Computed values

formula & symmetry & system & experiment & method & result \\
\hline
MgSc3Ru2 & P4/mmm & - & - & DFT-r2SCAN & a-axis length 3.242 Å; c-axis lattice parameter 10.80 Å; crystallographic density Dx 5.287 g cm⁻³; mean NN distance 2.812 Å \\
Ga7PAs4Sb2 & R3m & - & - & DFT-r2SCAN & a-axis length 4.083 Å; c-axis lattice parameter 70.05 Å; crystallographic density Dx 5.234 g cm⁻³; mean NN distance 2.461 Å \\
Sr2GaSi3 & Pmm2 & - & - & DFT-r2SCAN & a-axis length 4.181 Å; unit-cell edge length b 4.705 Å; c-axis lattice parameter 7.082 Å; crystallographic density Dx 3.925 g cm⁻³; mean NN distance 2.676 Å \\
TeSe2 & R-3m & - & - & r²SCAN+rVV10 & a-axis length 3.937 Å; c-axis lattice parameter 18.79 Å; crystallographic density Dx 5.639 g cm⁻³; mean NN distance 2.817 Å; mean bond length at the Te site for 6-fold coordination 2.817 Å \\
SrSeO4 & I41/a & - & SrSeO4 (orthorhombic): density 4.25 g/cm³ (298 K) & DFT-r2SCAN & a-axis length 5.237 Å; c-axis lattice parameter 12.18 Å; crystallographic density Dx 4.585 g cm⁻³; mean NN distance 1.806 Å; minimum first-shell distance around Se 1.647 Å; longest center-to-vertex distance in the Se coordination polyhedron 1.647 Å \\
Cu2HgZrSe2Te2 & Fmm2 & +1% (100) biaxial strain & - & DFT-r2SCAN & a-axis length 8.361 Å; unit-cell edge length b 8.684 Å; c-axis lattice parameter 12.13 Å; crystallographic density Dx 6.273 g cm⁻³; mean NN distance 2.535 Å; minimum first-shell distance around Se 2.435 Å \\
ordered Si0.5Ge0.375Sn0.125 & R3m & - & - & DFT-r2SCAN & a-axis length 3.999 Å; c-axis lattice parameter 39.41 Å; crystallographic density Dx 4.097 g cm⁻³; mean NN distance 2.424 Å \\
KLi2VO4 & I-42m & - & - & DFT-r2SCAN & a-axis length 5.305 Å; c-axis lattice parameter 7.069 Å; crystallographic density Dx 2.803 g cm⁻³; mean NN distance 1.915 Å \\